Calculated properties

Task: estimate the r2SCAN with spin–orbit coupling result for MnFeAl2 (space group #65).
Answer: orbital moments (spins along c, Mn) 0.015 μB, orbital moments (spins along c, Fe) 0.050 μB, orbital moments (spins along a, Mn) 0.006 μB and orbital moments (spins along a, Fe) 0.058 μB

Task: estimate the r2SCAN+rVV10 with HSE06 band edges result for substitutional Mn on the Al site in Ag2Al2Te3Se (space group #5) (optimal growth conditions for forming the defect) (remark: further charges may be stable).
Answer: formation energy with Fermi level in mid gap 0.24 eV

Task: estimate the r2SCAN+rVV10 with HSE06 band edges result for interstitial Cu in Te2SeO7 (space group #31) (equilibrated with the crystal's decomposition phases) (remark: further charges may be stable).
Answer: formation energy with Fermi level at valence band top (charge +1) -0.26 eV

Q: What does r²SCAN give for the 193Ir Mössbauer spectrum of SrCaIr2Si2 (space group #99)?
A: The quadrupole splitting (Ir) is 1.02 mm/s, the field gradient Vzz (Ir) is 6.50 ×10²¹ V/m² and the field gradient's asymmetry (Ir) is 0.36.

Task: estimate the r²SCAN result for MgBeSe2 (space group #122) (remark: signs depend on the cell's orientation).
Answer: electrons' part of the Pockels coefficient (r41) -0.63 pm/V and electrons' part of the Pockels coefficient (r63) -0.63 pm/V

Q: What does r2SCAN with HSE06 band edges give for substitutional Nb on the Hf site in Ba3Hf2O7 (space group #139) (optimal growth conditions for forming the defect) (remark: further charges may be stable)?
A: The formation energy with Fermi level at valence band top (charge +1) is -3.73 eV, the formation energy with Fermi level at valence band top (charge 0) is 0.35 eV, the formation energy with Fermi level at valence band top (charge -1) is 5.00 eV and the formation energy with Fermi level at valence band top (charge -2) is 9.91 eV.

Task: estimate the r²SCAN result for SrIrBN (space group #129).
Answer: field gradient Vzz (Ir) 14.9 ×10²¹ V/m² and field gradient's asymmetry (Ir) 0.00

Task: estimate the r²SCAN result for the interface between europium disilicide and Cd2SeTe(001).
Answer: interface energy -1.02 J/m²

Task: estimate the r2SCAN with spin–orbit coupling result for BaZnMn2F8 (space group #10).
Answer: orbital moments (spins along [0.98 0 1], Mn) 0.001 μB and orbital moments (spins along [1 0 −0.87], Mn) 0.002 μB

Task: estimate the r²SCAN result for amorphous Sb21S65Te14.
Answer: static dielectric constant 13.285

Q: What does RPBE give for LaAuSb2 (space group P4/nmm)?
A: The longitudinal speed of sound is 3.30 km/s, the transverse speed of sound is 1.75 km/s and the Debye temperature is 192 K.

Task: estimate the r2SCAN with spin–orbit coupling result for VRu2P (space group #63).
Answer: orbital moments (spins along a, V) -0.005 μB

Task: estimate the GW (G₀W₀@HSE06) result for AgCuHgSnTe4 (space group I-4).
Answer: calculated band gap 0.37 eV

Task: estimate the r²SCAN result for KCr4VSe8 (space group P-1).
Answer: calculated band gap 0.32 eV

Q: What does r²SCAN give for Ca6PN2 (space group C2/m)?
A: The mean Bader basin volume (Ca) is 18.5 Å³, the mean Bader basin volume (P) is 46.0 Å³ and the mean Bader basin volume (N) is 23.6 Å³.

Task: estimate the HSE06 with spin–orbit coupling result for holes in Li2Sb (space group P-62c).
Answer: Seebeck coefficient at 300 K (doping 1e+18 per cm³) 2 μV/K, Seebeck coefficient at 300 K (doping 1e+19 per cm³) 2 μV/K and Seebeck coefficient at 300 K (doping 1e+20 per cm³) 3 μV/K

Task: estimate the r2SCAN with HSE06 band edges result for interstitial K in monoclinic ZrO2 (space group #14) (optimal growth conditions for forming the defect) (remark: further charges may be stable).
Answer: formation energy with Fermi level in mid gap 3.73 eV

Q: What does r²SCAN give for SrHg4F10 (space group #87)?
A: The field gradient Vzz (Hg) is 1.09 ×10²¹ V/m² and the field gradient's asymmetry (Hg) is 0.78.

Task: estimate the r2SCAN+U result for bilayer nickelate La3Ni2O6.
Answer: calculated band gap 1.58 eV

Task: estimate the r²SCAN result for Ti2PdAl (space group #123).
Answer: Neel temperature 146 K and Curie Weiss temperature 250 K

Q: What does r2SCAN with spin–orbit coupling give for Hf3NbFe2 (space group #123)?
A: The orbital moments (spins along c, Nb) is -0.011 μB, the orbital moments (spins along [110], Nb) is -0.013 μB and the orbital moments (spins along [110], Fe) is 0.017 μB.

Task: estimate the r2SCAN with spin–orbit coupling result for FePd4Au3 (space group #123).
Answer: orbital moments (spins along c, Fe) 0.059 μB and orbital moments (spins along a, Fe) 0.051 μB

Task: estimate the r2SCAN with spin–orbit coupling result for TiFe14Al (space group #65).
Answer: orbital moments (spins along c, Ti) -0.017 μB and orbital moments (spins along b, Ti) -0.016 μB

Q: What does r2SCAN+U shifted to the HSE06 gap give for Fe2(O2)F5 (space group #74)?
A: The direct absorption at 589 nm is 11 per μm.

Task: estimate the r2SCAN with spin–orbit coupling result for CrFeAl12 (space group #38).
Answer: magnetic anisotropy constant 0.0016 MJ/m³ and magnetic anisotropy energy 0.0011 meV per magnetic atom

Q: What does HSE06 with spin–orbit coupling give for electrons in the conduction band of LaHBr2 (space group #194)?
A: The highest power factor over relaxation time (with a coefficient of at least 100 microvolt per K, 300 K) is 5.2 ×10¹⁰ W/(m K² s).

Q: What does r2SCAN with spin–orbit coupling give for hole carriers in BaCu4As2 (space group #166) (remark: The undoped crystal's own electrons and holes change the coefficient by 10 μV/K or more up to 10²¹ per cm³ at 300 K, up to 10²¹ at 600 K and up to 10²¹ at 900 K, and the second set's often at heavier doping and lower temperature too. Those values, of which some even have their sign reversed, hang on the overlap, and on giving electrons and holes the same relaxation time. r2SCAN can close a real gap)?
A: The Seebeck coefficient at 600 K (doping 1e+18 per cm³) is -5 μV/K, the Seebeck coefficient at 600 K (doping 1e+19 per cm³) is -5 μV/K, the Seebeck coefficient at 600 K (doping 1e+20 per cm³) is -4 μV/K and the Seebeck coefficient at 600 K (doping 1e+21 per cm³) is 4 μV/K.

Q: What does r2SCAN with spin–orbit coupling give for Ni3FeTe4 (space group P-43m)?
A: The magnetic anisotropy constant is 0.17 MJ/m³ and the magnetic anisotropy energy is 0.19 meV per magnetic atom.

Q: What does r2SCAN+rVV10 give for CrMoSe4 (space group #187)?
A: The rms displacement along one axis at 298 K (Cr) is 0.087 Å, the rms displacement along one axis at 298 K (Mo) is 0.073 Å and the rms displacement along one axis at 298 K (Se) is 0.086 Å.

Q: What does r²SCAN give for Li2IrO3 (space group #15)?
A: The net magnetic moment is 0.00 μB/atom.

Task: estimate the r²SCAN result for the 197Au Mössbauer spectrum of Y3Pt8Au (space group R3m).
Answer: quadrupole splitting (Au) -0.14 mm/s, field gradient Vzz (Au) -1.36 ×10²¹ V/m² and field gradient's asymmetry (Au) 0.00

Task: estimate the HSE06 with spin–orbit coupling result for the In0.1875Al0.8125As0.3125Sb0.6875/aluminum antimonide heterojunction, pseudomorphic on GaSb(001).
Answer: electron barrier from the first layer into the second 0.026 eV